Computed values

Calculations on O substituting for N at the Σ13 (510)[001] symmetric tilt grain boundary in rock-salt TiN (area per solute atom of 0.91 nm²) with PBEsol (remark: not checked against measurements) yield a Rice-Wang change in the work of separation per solute atom (negative if embrittling) (solute at its most stable site on either fracture surface) of -0.34 eV. Calculations on a Zn atom (neighbours O at 1.94, 1.96 and 1.97 Å; H at 1.63 Å; nearest metal Zn at 2.73 Å; 1.63 Å from the defect) at interstitial H (charge -1; as H on metal; nearest metals Zn at 1.6 Å, Zn at 1.6 Å, Zn at 2.6 Å, Zn at 2.7 Å and Zn at 2.9 Å) in amorphous In-Zn oxide (In:Zn = 1:5) with HSE06 on r²SCAN geometries (remark: such values missed their lab check; a learned potential made the glass; the structure isn't a minimum in HSE06; usually not the lowest form at this charge; includes a lasting rearrangement of the glass) yield a quadrupole coupling C_Q of ⁶⁷Zn of 20.5 MHz and a field-gradient asymmetry η of 0.72. Calculations on an N-vacancy–2H complex near the interface of a Si3N4 overlayer on the polar GaN faces (1.5 Å into amorphous Si3N4 from interface 1 (Ga face, (0001), of GaN)) with r²SCAN (remark: one site in one model; the defect moves or rebonds away from this site; the passivant doesn't stay bonded at the defect; not checked against measurements) yield a binding energy (positive if bound) relative to 2 free H atoms (Fermi level at the VBM of GaN) of 6.86 eV. With HSE06 on r²SCAN geometries, we obtain for an O atom (bonded to 3 Ga at 1.83 to 1.89 Å) in amorphous Ga-Zn oxide (Ga:Zn = 2:1) (defect-free, quenched sample 6) (remark: such values missed their lab check; a learned potential made the glass) a quadrupole coupling C_Q of ¹⁷O of 4.93 MHz. With PBE0-D3(BJ)//ωB97X-D3(BJ), we obtain for the gas-phase oxidative addition Rh(Me-amd)(CO) + CH3CH2I → Rh(Me-amd)(C2H5)I(CO) (Me-amd: N,N'-dimethylacetamidinate) (remark: the same calculation in ωB97M-V missed its lab check on transition metals' reaction enthalpies) a reaction enthalpy at 298 K of -179.7 kJ/mol. Calculations on amorphous-phase Ru54W36C10 (formed by rapid cooling of the melt) with PBEsol (remark: a learned potential made the glass) yield a density of states at the Fermi level of 0.76 states/(eV atom). With RPBE on PBEsol geometries, we obtain for Ar on Au's site at the 1/2⟨110⟩ 60° dislocation in Au (space group Fm-3m) (Burgers vector 1/2⟨110⟩, line along ⟨110⟩, glide plane (111), one defect per 8.7 Å of line) (remark: the same calculation in r2SCAN missed its lab check in other metals) a binding energy to the dislocation (positive if they attract) of 0.57 eV. With PBEsol (partly with r²SCAN force constants) + T-matrix and Boltzmann transport, we obtain for interstitial As in MgO (space group Fm-3m) (charge -1, no free-carrier scattering, 1e20 defects/cm³) (remark: the same calculation in r2SCAN missed its lab check on dopants that give free carriers; the defect's scattering is probably a little low) a mean phonon-defect scattering rate from the force-constant change alone (2 THz) of 29 ns⁻¹, a mean phonon-defect scattering rate from the force-constant change alone (3 THz) of 330 ns⁻¹, a mean phonon-defect scattering rate from the force-constant change alone (4 THz) of 550 ns⁻¹, a mean phonon-defect scattering rate from the force-constant change alone (6 THz) of 330 ns⁻¹, a mean phonon-defect scattering rate from the force-constant change alone (8 THz) of 250 ns⁻¹ and a mean phonon-defect scattering rate from the force-constant change alone (12 THz) of 360 ns⁻¹. Calculations on the (Ti_Si–Si_N) defect complex in beta-silicon nitride (charge 0, spin 1/2, on the N site with 3 Si at a mean 1.73 Å, about Cs symmetry, nucleus: Ti with 4 N at 2.15 to 2.52 Å and 1 Si at 2.32 Å, part of the defect and with the most spin) with DD-PBE0 on HSE06 geometries (remark: transition-metal guests' couplings missed their lab check; much of the isotropic part may be the PAW potential's error; the orbital term is left out, and may be large) yield an isotropic ⁴⁷Ti hyperfine coupling a of 41.9 MHz. With ωB97M-V/SMD//B3LYP-D4, we obtain for the second intermediate in the aqueous cleavage of the Si-O bond of SiF3-OSi(OH)3 (a cluster model of SiO2) by H3PO4 (4 further explicit waters, etchant at 1 mol/L, associative path; at this point: adduct) a Si-O Wiberg bond order (bond to the leaving group) of 0.55, an intrinsic atomic orbital charge on the central Si of 1.95 e and an intrinsic atomic orbital charge on the leaving O of -1.04 e. Calculations on interstitially incorporated Pd in amorphous Mo2C (optimized from starting points in the largest free-volume pockets, avg. over sites) with PBEsol on r²SCAN geometries (remark: the same calculation in r2SCAN missed its lab check; a learned potential made the glass; other atoms move most in some hops; some hops don't start from their lowest state; single hops understate the barrier to diffusion) yield a barrier of the easiest single hop of 1.83 eV and a solution energy at the easiest hop's saddle (against bulk Pd) of 3.09 eV. Calculations on the (N_O–In_Hf) defect complex in monoclinic hafnium oxide (charge -1, spin 1/2, on the O site with 3 Hf at a mean 2.08 Å, about C1 symmetry, nucleus: O with 3 Hf at 2.04 to 2.15 Å, 2.77 Å from the atom with the most spin) with HSE06 (remark: this charge is never the stable one) yield a net p spin on the atom (in its PAW sphere) of 0.027 electrons. Calculations on MgF2 (space group P42/mnm) (rutile-type structure, in tension along [001], other stresses relaxed) with r²SCAN (remark: past the first instability in r2SCAN) yield a distance between the Mg-F neighbours that the load stretches most (at 35% tensile strain) of 2.375 Å, a distance between the Mg-F neighbours that the load stretches most (at 37.5% tensile strain) of 2.408 Å and a distance between the Mg-F neighbours that the load stretches most (at 40% tensile strain) of 2.441 Å. Calculations on the reaction SiI3OC(CH3)(CHC(CH3)(O))* → acac* + SiI3* on Ni/Si-terminated NiSi(010) (axes b < a < c) (acac: acetylacetonate) with rev-vdW-DF2 (remark: this method missed its lab check; a lower, chelated state may have been missed; it probably has a faster way to split; only an estimate, as no saddle converged) yield an activation barrier from the adsorbed reactant of 0.14 eV. Calculations on solid AlBi(tBu)3(Et)3 (molecular solid, P21/c, 4 f.u. per primitive cell) with r²SCAN-D4//rev-vdW-DF2 (remark: the same calculation in rev-vdW-DF2 missed its lab check on differences between like compounds) yield a static sublimation energy (no vibrations) of 111.2 kJ/mol, a sublimation enthalpy at 298 K (estimated as the static energy minus 2RT) of 106.2 kJ/mol and a D4 dispersion part of the static sublimation energy of 76.7 kJ/mol. With r²SCAN+rVV10, we obtain for antipolar orthorhombic (Pbca) ZrO2 with Pr on 12.5% of the cation sites and compensating vacancies on 3.12% of the O sites (stress-free, one quasi-random Zr28Pr4O62 cell) an effective coordination number of Pr of 7.1, a mean bond length of Pr of 2.397 Å, an effective coordination number of Zr of 6.5, a mean bond length of Zr of 2.144 Å, an effective coordination number of O of 3.3 and a mean bond length of O of 2.158 Å. Calculations on the reaction H2O → OH* + H* (dissociative adsorption) on clean (111) surface of Ag (surface cell area 1.15 nm²) with transition-state theory on rev-vdW-DF2//r²SCAN+rVV10 (remark: r2SCAN+rVV10 missed its lab check on barriers) yield a log10 of the rate constant of crossing the barrier in s⁻¹ (from the adsorbed state, 300 °C) of -1.3 and a log10 of the rate constant of crossing the barrier in s⁻¹ (from the adsorbed state, 400 °C) of 0.6. With harmonic transition-state theory on r²SCAN+rVV10//rev-vdW-DF2, we obtain for CH2(ads) → CH(ads) + H(ads) on the Ir(100) surface (remark: the same calculation in rev-vdW-DF2 missed its lab check on barriers) a log10 of the forward rate constant in s⁻¹ (200 °C) of 12.6, a log10 of the forward rate constant in s⁻¹ (300 °C) of 12.8, a log10 of the forward rate constant in s⁻¹ (400 °C) of 12.9 and a log10 of the backward rate constant in s⁻¹ (300 °C, per site at unit coverages) of 3.3. Calculations on Os_Al in wurtzite aluminum nitride (μ_tot(q = +1) = 0 μB, μ_tot(q = 0) = 1 μB) with HSE06 (remark: such barriers missed their lab check, and real ones can be far lower) yield a Marcus capture barrier (electron capture at charge +1) of 0.84 eV, a classical capture barrier from the configuration-coordinate curves (hole capture at charge 0) of 2.04 eV and a Marcus capture barrier (hole capture at charge 0) of 1.87 eV. With r²SCAN+rVV10, we obtain for polar orthorhombic (Pca21) Hf0.25Zr0.75O2 with Si on 6.25% of the cation sites (stress-free, one quasi-random Zr23Hf7Si2O64 cell, uniform polarization reversal with oxygen crossing the cation planes, through Pbcm) (remark: a more distorted form of the stress-free polar phase is lower) a volume per cation site (at the transition state) of 32.99 Å³ and a computed band gap (at the transition state) of 4.43 eV. Calculations on the (111) facet of lead selenide (space group Fm-3m) (Se site 1.45 Å under the highest surface atom, stepped slab, 17.8 Å thick, 4.37 × 7.57 Å² cell) with r²SCAN (remark: may depend on the slab's thickness) yield a Bader charge of -0.87 e and a shortest Se-Pb distance of 2.745 Å. Calculations on the reaction Nb(CH3)3Cl2* + H* → Nb(CH3)2Cl2* + CH4* on Si-terminated NbSi2(10-12) precovered with 9.8 H per nm² (1.53 nm² cell) with harmonic transition-state theory on rev-vdW-DF2 (remark: this method missed its lab check on clean surfaces' barriers; the layer rearranges into a higher form than its reference, and a lower one may exist; may be too fast, as any rise to the separated fragments isn't counted) yield a log10 of the forward rate constant in s⁻¹ (200 °C, per site at unit coverages) of 8.2, a log10 of the forward rate constant in s⁻¹ (300 °C, per site at unit coverages) of 9.2 and a log10 of the forward rate constant in s⁻¹ (400 °C, per site at unit coverages) of 9.8. With HSE06, we obtain for the (Mg_Ga–Al_Ga) defect complex in beta-gallium oxide (space group C2/m) (most stable configuration of each charge state) (remark: the supercell may bias an open shell's anisotropy; not checked against measurements) a change in formation energy at a hydrostatic volume change of -1.5% (charge 0) of 6 meV, a change in formation energy at a hydrostatic volume change of +1.5% (charge 0) of -11 meV, a change in formation energy at -2% biaxial strain in the (001) plane (charge 0) of 7 meV, a change in formation energy at +2% biaxial strain in the (001) plane (charge 0) of -29 meV, a change in formation energy at -1% strain under uniaxial stress along [100] (charge 0) of 0 meV and a change in formation energy at +1% strain under uniaxial stress along [100] (charge 0) of 0 meV. With r²SCAN on HSE06 geometries, we obtain for Hg_In in bixbyite indium oxide (space group Ia-3) (charge 0, spin 1/2, on the In site with 6 O at a mean 2.19 Å, about C2 symmetry, nucleus: O with 3 In at 2.17 to 2.22 Å and 1 Hg at 2.25 Å, 2.81 Å from the atom with the most spin, mean of 2 alike) (remark: in a test radical the isotropic part was over 25% off the all-electron value) an isotropic ¹⁷O hyperfine coupling a of -37.4 MHz and an axial ¹⁷O hyperfine coupling b (A∥ = a + 2b) of -26.5 MHz. With RPBE + harmonic transition-state theory on rescaled r²SCAN geometries and vibrations, we obtain for interstitial Cl (Cl_i) diffusion in ditungsten carbide (space group P-31m) (direction of minimum diffusion coefficient: [001]) (remark: not checked against measurements; the barrier for three-dimensional diffusion is at rougher settings; most of the impurity would be trapped at vacancies, so a measured diffusivity would be lower; reaching this path from the most stable site may cost more) a log10 of the diffusivity in m²/s (100 °C) of -33.8, a log10 of the diffusivity in m²/s (400 °C) of -21.1, a log10 of the diffusivity in m²/s (800 °C) of -15.3, an activation energy of diffusion (Arrhenius slope at 400 °C) of 2.09 eV and a log10 of the diffusion prefactor D0 in m²/s (400 °C) of -5.4. Calculations on the short-circuited W(110)/Pca2_1-Hf0.5Zr0.5O2(001)/W(110) heterostructure (thickness 8 cation layers, ordered alloy, bcc-W strained to the film's in-plane lattice, single domain, abrupt interfaces, cubic fluorite as the polarization reference, top interface enriched by 1/2 O per outermost cation, polarization pointing down) with r²SCAN+rVV10 (remark: not checked against measurements) yield an out-of-plane electric field in the film (negative if it opposes the polarization) of 2.2 MV/cm. With HISS, we obtain for Sr_Zr in monoclinic zirconia (space group P21/c) (μ_tot(q = -1) = 1 μB, μ_tot(q = -2) = 0 μB) (remark: one charge is never the lowest (negative U)) a mass-weighted displacement ΔQ between the charge states (-1/-2) of 2.93 amu^½ Å and a largest displacement of an atom between the charge states (-1/-2) of 0.29 Å. Calculations on the (V_O–Sc_Hf) defect complex in ordered Hf0.5Zr0.5O2 (space group Pc) (polar orthorhombic phase, Hf and Zr in alternate (001) planes, charge 0, spin 1/2, on the O site with 2 Hf and 1 Zr at a mean 2.11 Å, about C1 symmetry, nucleus: O with 2 Hf at 2.02 to 2.20 Å and 1 Zr at 2.15 Å, 4.06 Å from the atom with the most spin) with HSE06 yield a net p spin on the atom (in its PAW sphere) of 0.008 electrons. Calculations on Cr segregant at the Ti-terminated Ru(0001)/TiN(111) coincidence interface (solute coverage 1 atom per 1.01 nm², 16:13 coincidence cell, 13.9° rotation, TiN strained 0.3% and 0.3%) with PBEsol (remark: not checked against measurements; an idealized interface, with no sites tried inside the TiN) yield a segregation energy from a substitutional site in bulk Ru (negative if bound) (most stable site) of -0.08 eV. Calculations on beryllium-doped HfO2 in the polar Pca2_1 phase, Be on 3.12% of cation sites with compensating V_O on 1.56% of O sites ((111) epitaxial film, biaxial strain of -2%, alloy modelled by one Hf31BeO63 SQS, spatially uniform switching where the spacer layers turn polar and the polar layers turn into spacers) with r²SCAN+rVV10 yield a mean travel of the anions relative to the cations of 0.531 Å and an effective charge of an anion over its travel of -1.99 e. With r²SCAN on r²SCAN+rVV10 geometries, we obtain for one Kr atom in GeS2 in the amorphous state (remark: not checked against measurements; a learned potential made the glass) a solution energy at the lowest site (from the free gas, negative if bound, median over 5 cells) of 0.05 eV. Calculations on the gas-phase EI fragmentation pathway PCl2(NiPr2) + e⁻ → [PCl2]⁺ + NiPr2 + 2e⁻ with B2GP-PLYP-D3(BJ)//ωB97X-D3(BJ) (remark: not checked against measurements) yield a thermochemical threshold energy at 0 K of 11.70 eV.